DFT results

r²SCAN+rVV10 predicts that Pca2₁ HfO2 with Sc on 3.12% and Nb on 3.12% of the cation sites (stress-free, one quasi-random Hf30ScNbO64 cell) has an effective coordination number of Sc of 6.7, a mean bond length around Sc of 2.159 Å, an effective coordination number of Hf of 6.8, a mean bond length around Hf of 2.130 Å, an effective coordination number of Nb of 6.5 and a mean bond length around Nb of 2.044 Å.
r²SCAN+rVV10 gives wurtzite GaN with 33.3% Sc on the cation sublattice, the Sc atoms occupying only every other basal plane (stress-free, Ga32Sc16N48 cell) an effective coordination number of Sc of 4.0, a mean bond length around Sc of 2.058 Å, an effective coordination number of Ga of 4.0, a mean bond length around Ga of 1.968 Å, an effective coordination number of N of 3.9 and a mean bond length around N of 1.993 Å.
r²SCAN+rVV10 gives polar orthorhombic (Pca21) ZrO2 with Sc on 3.12% of the cation sites and Nb on 3.12% of the cation sites (stress-free, one quasi-random Zr30ScNbO64 cell) an effective coordination number of Sc of 6.7, a mean bond length around Sc of 2.164 Å, an effective coordination number of Zr of 6.7, a mean bond length around Zr of 2.145 Å, an effective coordination number of Nb of 6.4 and a mean bond length around Nb of 2.043 Å.
r²SCAN+rVV10 predicts that zinc blende Al0.67Sc0.33N with compensating vacancies on 4.17% of the cation sites and compensating vacancies on 4.17% of the N sites (stress-free, one quasi-random Al30Sc16N46 cell) has an effective coordination number of Sc of 3.8, a mean bond length around Sc of 2.080 Å, an effective coordination number of Al of 3.9, a mean bond length around Al of 1.896 Å, an effective coordination number of N of 3.6 and a mean bond length around N of 1.937 Å.
r²SCAN+rVV10 gives antipolar orthorhombic (Pbca) Hf0.5Zr0.5O2 with Sc on 6.25% of the cation sites and compensating vacancies on 1.56% of the O sites (clamped to the polar phase's (001) plane at +2% biaxial strain, in its own lowest orientation, one quasi-random Hf15Zr15Sc2O63 cell) an effective coordination number of Sc of 6.3, a mean bond length around Sc of 2.158 Å, an effective coordination number of Hf of 6.8, a mean bond length around Hf of 2.144 Å, an effective coordination number of Zr of 6.7 and a mean bond length around Zr of 2.156 Å.
r²SCAN+rVV10 gives non-polar orthorhombic (Pbcn) HfO2 with Sc on 6.25% of the cation sites and Nb on 6.25% of the cation sites (stress-free, one quasi-random Hf28Sc2Nb2O64 cell) an effective coordination number of Sc of 5.9, a mean bond length around Sc of 2.106 Å, an effective coordination number of Hf of 5.8, a mean bond length around Hf of 2.079 Å, an effective coordination number of Nb of 5.6 and a mean bond length around Nb of 1.983 Å.
r²SCAN+rVV10 predicts that tetragonal P42/nmc ZrO2 with Sc substituting 12.5% of the cation sites and charge-compensating vacancies on 3.12% of the O sites (stress-free, one quasi-random Zr28Sc4O62 cell) has an effective coordination number of Sc of 6.3, a mean bond length around Sc of 2.153 Å, an effective coordination number of Zr of 6.9, a mean bond length around Zr of 2.159 Å, an effective coordination number of O of 3.5 and a mean bond length around O of 2.159 Å.
r²SCAN+rVV10 predicts that the tetragonal polymorph of HfO2 (P42/nmc) with 3.12% of its cation sites taken by Sc and 3.12% by Ta (stress-free, one quasi-random Hf30ScTaO64 cell) has an effective coordination number of Sc of 6.3, a mean bond length around Sc of 2.158 Å, an effective coordination number of Hf of 6.6, a mean bond length around Hf of 2.135 Å, an effective coordination number of Ta of 5.2 and a mean bond length around Ta of 1.978 Å.
r²SCAN+rVV10 gives antipolar orthorhombic (Pbca) Hf0.5Zr0.5O2 with La on 3.12% of the cation sites, Sc on 3.12% of the cation sites and compensating vacancies on 1.56% of the O sites (stress-free, one quasi-random Hf15Zr15LaScO63 cell) an effective coordination number of Sc of 6.7, a mean bond length around Sc of 2.168 Å, an effective coordination number of O of 3.4 and a mean bond length around O of 2.139 Å.
r²SCAN+rVV10 predicts that Sc-substituted wurtzite AlN (50% of all cation sites) with neighboring c-plane cation layers filled one by one (stress-free, Al24Sc24N48 cell) has an effective coordination number of Sc of 3.9, a mean bond length around Sc of 2.047 Å, an effective coordination number of Al of 3.9, a mean bond length around Al of 1.944 Å, an effective coordination number of N of 3.9 and a mean bond length around N of 1.992 Å.
r²SCAN+rVV10 predicts that Sc-substituted polar orthorhombic HfO2 with Sc on 6.25% of cation sites and 1.56% of the O sites vacant to compensate it ((001) film at +3% biaxial strain, one quasi-random Hf30Sc2O63 cell) has an effective coordination number of Sc of 5.8, a mean bond length around Sc of 2.145 Å, an effective coordination number of Hf of 6.4, a mean bond length around Hf of 2.141 Å, an effective coordination number of O of 3.3 and a mean bond length around O of 2.142 Å.
r²SCAN+rVV10 gives anatase-phase TiO2 with 1 Ti replaced by Sc and 1 O replaced by F in a cell of 8 formula units (lowest arrangement found, stress-free, space group Cmm2) (remark: not checked against measurements) an effective coordination number of Sc of 5.8, a max. Sc displacement from ideal site of 0.04 Å, a max. O displacement from ideal site of 0.21 Å and a max. F displacement from ideal site of 0.34 Å.
r²SCAN+rVV10 gives an anatase TiO2 supercell of 12 formula units containing 3 substitutional Sc (Ti site) and 1 interstitial Sc (lowest arrangement found, stress-free, space group P1) (remark: not checked against measurements) an effective coordination number of Sc of 5.7 and a max. O displacement from ideal site of 0.29 Å.
r²SCAN+rVV10 predicts that Sc-substituted polar orthorhombic ZrO2 with Sc on 6.25% of cation sites and 1.56% of the O sites vacant to compensate it (clamped to the polar phase's (001) plane at +1% biaxial strain, in its own lowest orientation, one quasi-random Zr30Sc2O63 cell) has an effective coordination number of Sc of 6.2, a mean bond length around Sc of 2.142 Å, an effective coordination number of Zr of 6.6, a mean bond length around Zr of 2.146 Å, an effective coordination number of O of 3.4 and a mean bond length around O of 2.145 Å.
r²SCAN+rVV10 predicts that tetragonal (P42/nmc) Hf0.5Zr0.5O2 with Gd on 3.12% of the cation sites, Sc on 3.12% of the cation sites and compensating vacancies on 1.56% of the O sites (stress-free, one quasi-random Hf15Zr15GdScO63 cell) has an effective coordination number of Sc of 6.0, a mean bond length around Sc of 2.139 Å, an effective coordination number of O of 3.4 and a mean bond length around O of 2.152 Å.
r²SCAN+rVV10 gives tetragonal (P42/nmc) ZrO2 with Sc on 9.38% of the cation sites and V on 9.38% of the cation sites (stress-free, one quasi-random Zr26Sc3V3O64 cell) an effective coordination number of Sc of 6.4, a mean bond length around Sc of 2.148 Å, an effective coordination number of Zr of 6.4, a mean bond length around Zr of 2.138 Å, an effective coordination number of V of 4.0 and a mean bond length around V of 1.748 Å.